Crystal	System	Method	Remark	Result
aqueous reaction with reactants CH3C(O)OOH and GeF(SiH3)3 and products CH3COOH and GeF(SiH3)2(OSiH3)	1 molar in pure water, molecules treated as undissociated, explicit solvent omitted	ωB97M-V/C-PCM//B3LYP-D4	checked against only a few measurements	Gibbs energy of reaction at 25 °C -440.0 kJ/mol
Si(110), with one H on each top Si atom	reaction Si-H* + HfCl4 → Si-HfCl3* + HCl (ligand exchange on a hydrogen-ended surface), 1.25 nm² cell	RPBE//r²SCAN+rVV10	not checked against measurements	adsorption energy before reaction (negative if bound) 0.26 eV; reaction energy (from the separated reactants to the separated products) 2.01 eV; reaction energy (from the separated reactants to the adsorbed products, before desorption) 2.08 eV; desorption energy of the gaseous product -0.07 eV
am-InGaZnO4	Zn atom (bonded to 4 O; 3.67 Å from the defect) at an O vacancy (charge +2; the missing O was bonded to 2 In and 2 Zn; nearest metals Zn at 2.2 Å, In at 2.4 Å, In at 2.4 Å, Ga at 3.0 Å and Zn at 3.5 Å)	HSE06 on r²SCAN geometries	such values missed their lab check; a learned potential made the glass; includes a lasting rearrangement of the glass; the sign means little, as η is near 1	quadrupole coupling C_Q of ⁶⁷Zn 9.6 MHz
amorphous In-Zn oxide (In:Zn = 1:3)	O atom (neighbours Zn at 1.91 Å (which has 3 O), Zn at 2.00 Å (4 O), Zn at 2.01 Å (4 O), In at 2.14 Å (5 O); 3.08 Å from the defect) at an O vacancy (charge +2; the missing O was bonded to 2 In and 2 Zn; nearest metals In at 2.2 Å, Zn at 2.5 Å, Zn at 2.5 Å, In at 2.7 Å and In at 3.2 Å)	LAK on r²SCAN geometries	such values missed their lab check; a learned potential made the glass	quadrupole coupling C_Q of ¹⁷O 2.15 MHz; field-gradient asymmetry η 0.66
gas-phase reaction AlH2(CH3) → AlH(CH2) + H2	-	r²SCAN+rVV10//PBE0-D3(BJ)	the same calculation in ωB97M-V missed its lab check on main-group barriers; the saddle lies below the separated products	activation enthalpy at 298 K (one step) 270.5 kJ/mol
loss of one H atom from adsorbed CH3CH2CH2CH3 to the Co/Si-terminated CoSi(100) surface, leaving CH3CH2CH2CH2* and H*	-	harmonic transition-state theory on rev-vdW-DF2	this method missed its lab check on barriers; the barrier may be too low, as DFT didn't follow the whole path	log10 of the forward rate constant in s⁻¹ (200 °C) 4.9; log10 of the forward rate constant in s⁻¹ (300 °C) 6.2; log10 of the forward rate constant in s⁻¹ (400 °C) 7.1; log10 of the backward rate constant in s⁻¹ (300 °C, per site at unit coverages) 7.2; log10 of the reaction probability per collision from the gas (300 °C) -4.9
CH3C(CH2)CH3 ligand transfer from adsorbed Ti(CH3C(CH2)CH3)F3 to the Al-terminated γ-TiAl(110) surface to leave adsorbed TiF3	-	harmonic transition-state theory on r²SCAN+rVV10//rev-vdW-DF2	the same calculation in rev-vdW-DF2 missed its lab check on barriers; the slab's lower magnetic state isn't used	log10 of the forward rate constant in s⁻¹ (200 °C) 2.1; log10 of the forward rate constant in s⁻¹ (300 °C) 3.9; log10 of the forward rate constant in s⁻¹ (400 °C) 5.2
the reaction HN(CH3)2* → CH3NHCH2* + H* on Cu(111)	-	r²SCAN+rVV10//rev-vdW-DF2	the same calculation in rev-vdW-DF2 missed its lab check	activation barrier from the adsorbed reactant 1.39 eV; energy of the transition state relative to the gas-phase reactant 0.32 eV
amorphous In-Ga-Zn oxide (In:Ga:Zn = 10:1:1)	In atom (neighbours O at 2.08, 2.12, 2.15, 2.18 and 2.33 Å; nearest metal Zn at 3.05 Å), defect-free, quenched sample 1	LAK ΔSCF on r²SCAN geometries	not checked against measurements; a learned potential made the glass	core-level In 3d binding-energy shift (relative to its element's mean in the defect-free film) 0.32 eV
gas-phase dissociative ionization e⁻ + Mo(CNMe) → Mo⁺ + CNMe + 2 e⁻	CNMe: methyl isocyanide	r²SCAN-D4//ωB97X-D3(BJ)	not checked against measurements; a ground state's spin is unsure	thermochemical threshold energy at 0 K 8.37 eV
Ag adatom on freestanding 1H-MoS2 (monolayer, ε = 2% biaxial tension) with one S vacancy on each side, nearest to each other	-	HSE06+rVV10 on r²SCAN+rVV10 geometries	not checked against measurements	barrier to pass through the sheet from where it lands 2.51 eV
clean Pt(111) surface after uptake of 15.0 H atoms/nm²	A = 0.80 nm² per surface cell	RPBE//r²SCAN+rVV10	a rebuilt layer, which a real surface needn't reach; r2SCAN+rVV10 missed its lab check on level shifts; r2SCAN+rVV10's magnetism here may be an artefact	work function 4.86 eV; change in work function from the unmodified surface -0.64 eV
Nb(CH3)Cl surface species on a NbSi2(10-12) slab with silicon termination	-	RPBE//rev-vdW-DF2	the same calculation in rev-vdW-DF2 missed its lab check	formation energy (against Nb(s), CH4(g), HCl(g) and H2(g)) -0.91 eV
CHOH* on Si-terminated t-MoSi2(112)	-	rev-vdW-DF2	the surface itself rearranges	net Bader charge on the adsorbate -1.08 e; work function change on adsorption (one adsorbate per 1.24 nm²) 0.08 eV; highest harmonic wavenumber of the adsorbate 3437 cm-1
acetylacetone (enol) adsorbed on bare monoclinic HfO2(-111)	intact molecule, surface coverage 0.76 nm^-2	r²SCAN+rVV10	at best metastable, as a reacted form is lower in r2SCAN+rVV10	shortest bond from adsorbate C to surface Hf 2.72 Å; shortest bond from adsorbate O to surface Hf 2.23 Å; shortest bond from adsorbate C to surface O 1.40 Å
dehydrated amorphous SiO2 with 1.4 free OH groups per nm² and strained, exposed Si atoms	tricarbonyl(trimethylenemethane)ruthenium adsorbed, 1.45 nm² surface unit cell, gas-phase pressure of 10 Pa	transition-state theory on ωB97M-V//r²SCAN+rVV10	not checked against measurements; one patch of a glass that a learned potential made; the slab has a lower form	log10 of the equilibrium fractional coverage by the intact molecule, ignoring reactions (250 °C) -7.4
a-Ta2O5 slab with 4.7 surface OH per nm²	reaction C3H9OSi* + H2 → C3H10OSi + H* at a full inhibitor layer of (dimethylamino)trimethylsilane (bound by SiMe3(NMe2) + H* → SiC3H9* + C2H7N; 3.9 per nm²), slab cell with a surface area of 1.27 nm²	ωB97M-V//r²SCAN+rVV10	r2SCAN+rVV10 missed its lab check on layers' densities and losses; one patch of a glass that a learned potential made; the slab has a lower form	activation barrier (from the adsorbed state) 1.79 eV; transition-state energy (relative to the separated reactants) 1.71 eV; reaction energy (from the separated reactants to the adsorbed products) 1.59 eV; reaction energy (from the separated reactants to the separated products) 2.29 eV; reaction energy (from the separated reactants to the separated products, with the surface annealed) 1.84 eV; desorption energy of the gaseous product 0.70 eV
reaction Ir(C2H4)2Cp(g) + 37/2 O3(g) → Ir(s) + C2H4(g) + 7 CO2(g) + 37/2 O2(g) + 9/2 H2O(g)	-	CCSD(T) with measured sublimation enthalpies	-	reaction enthalpy at 298 K -69.19 eV
initially bare wurtzite ZnO(10-10), after replacing 0.7 O per nm² by 2 Cl each	1.34 nm² cell	rev-vdW-DF2//r²SCAN+rVV10	-	shift of the vacuum level from the unmodified surface (against the potential deep in the slab) 0.27 eV
N dangling bond (backed by two Si and one Ga) near the interface of Si3N4 on the polar faces of GaN	1.1 Å into the amorphous Si3N4 from interface 1, the Ga face, (0001), of GaN against Si3N4, total charge 0, reaction: N-H → bare N + H on a nearby anion	r²SCAN + transition-state theory with a kT/h prefactor	one path at one site in one model; not checked against measurements	log10 of the zero-point-corrected forward rate per second (at 125 °C) -14.2; log10 of the zero-point-corrected forward rate per second (at 400 °C) -2.9; log10 of the zero-point-corrected reverse rate per second (at 125 °C) -11.7; log10 of the zero-point-corrected reverse rate per second (at 400 °C) -1.4
aqueous half-reaction [CuF(H2O)5]⁺ + e⁻ ⇌ [CuF(H2O)2] + 3 H2O	-	LC-ωPBE-D3(BJ)/SMD//B3LYP-D4 with no outer waters and a literature proton hydration energy	the same calculation in ωB97M-V/SMD missed its lab check; the method's mean absolute error on like measurements is 0.44 V	standard reduction potential vs SHE 0.62 V
unsupported slab model of β-Ga2O3(100) built from 6 cation layers of the C2/m crystal	2×1 slab supercell, top and bottom each binding 1 H2O per 35 Å² cell, (hkl) in the 12.2 × 3.0 × 5.8 Å setting	r²SCAN+rVV10	not checked against measurements	energy relative to the bulk β (C2/m) phase and free H2O at 0 K 98.7 meV per cation
amorphous In-Zn-O with In:Zn = 2:1	O atom (neighbours Zn at 2.03 Å (which has 4 O), In at 2.16 Å (5 O), In at 2.21 Å (5 O), In at 2.47 Å (6 O); 2.4 Å from the defect) at interstitial H (charge -1; as H on metal; nearest metals In at 1.8 Å, In at 1.9 Å, Zn at 2.9 Å, In at 3.0 Å and Zn at 3.4 Å)	HSE06 ΔSCF on r²SCAN geometries	not checked against measurements; a learned potential made the glass; usually not the lowest form at this charge; without the cell's charged background, about 0.2 eV higher per unit of positive charge	core-level O 1s binding-energy shift (relative to its element's mean in the defect-free film) -0.10 eV
4H-polytype SiC(11-20) otherwise covered by H	reaction SiH3* → SiH2* + H* (decomposition of an adsorbed fragment; the group's H moves to a surface C atom that is bonded to its site) at two bonded surface atoms (Si-SiH3 and bare C), lateral cell area of 1.07 nm²	transition-state theory on ωB97M-V//r²SCAN+rVV10 with a CCSD(T) cluster correction	r2SCAN+rVV10 missed its lab check on barriers	log10 of the rate constant of crossing the barrier in s⁻¹ (1100 °C) 8.5; log10 of the rate constant of crossing the barrier in s⁻¹ (1350 °C) 9.2; log10 of the rate constant of crossing the barrier in s⁻¹ (1600 °C) 9.7
polar o-Hf0.5Zr0.5O2 with 3.12% of the cations replaced by Ca and 1.56% of the O sites left vacant as compensation	epitaxially strained to the (001) plane of the polar phase at -3% biaxial strain, in its own lowest-energy orientation, single Zr16Hf15CaO63 SQS	r2SCAN meta-GGA	not checked against measurements	shortest edge of the pseudocubic cell 4.904 Å; middle edge of the pseudocubic cell 5.111 Å; longest edge of the pseudocubic cell 5.329 Å
gaseous Ni(C2H4)(CO)3⁻	doublet, in loosely held pieces, anion of: tricarbonyl(ethylene)nickel	ωB97X-D3(BJ)	-	Hirshfeld charge on the Ni atom -0.19 e; Hirshfeld spin population on the Ni atom 0.09
proton dissociation step [YF(H2O)7]^2+ <=> [YF(OH)(H2O)6]^+ + H^+ in water	-	PBE0-D3(BJ)/SMD//B3LYP-D4 with no outer waters and a literature proton hydration energy	the same calculation in ωB97M-V/SMD missed its lab check; the method's mean absolute error on like measurements is 4.1 log units	pKa at 25 °C 11.5
wurtzite AlN(0001) sandwiched between short-circuited Zr(0001) electrodes	8 cation planes thick, hcp Zr strained to fit the film, single domain	r²SCAN+rVV10	not checked against measurements	mean out-of-plane polar cation-anion offset in the bulk 0.59 Å
Ta on W's site in free-standing monolayer WSSe (Janus 2H)	-	dielectric-dependent range-separated hybrid r²SCAN	such values missed their lab check	transition level above valence band (0/-1) 0.91 eV; transition level below conduction band (0/-1) 1.85 eV; transition level relative to the vacuum level (0/-1) -5.21 eV
free-standing rutile (P42/mnm) TiO2(001) slab with 10 cation layers	both in-plane lattice parameters strained by -2%, bare faces	r²SCAN+rVV10	not checked against measurements	effective coordination number in cation layer 1 (counted from the face with the higher vacuum level) 3.9; effective coordination number in cation layer 2 (counted from the face with the higher vacuum level) 4.8; effective coordination number in cation layer 3 (counted from the face with the higher vacuum level) 5.3; effective coordination number in cation layer 4 (counted from the face with the higher vacuum level) 5.4; effective coordination number in cation layer 5 (counted from the face with the higher vacuum level) 5.5; effective coordination number in cation layer 6 (counted from the face with the higher vacuum level) 5.5
*SiHCl → *SiH + *Cl over Ru(0001)	-	RPBE//rev-vdW-DF2	the barrier may be far too high, as the path may not begin at the reactant's lowest pose	activation barrier from the adsorbed reactant 0.54 eV
gas-phase dissociative electron attachment e⁻ + Sb(SiMe3)3 → Sb(SiMe3)2 + SiMe3⁻	-	B2GP-PLYP-D3(BJ)//ωB97X-D3(BJ)	not checked against measurements	thermochemical threshold energy at 0 K 2.02 eV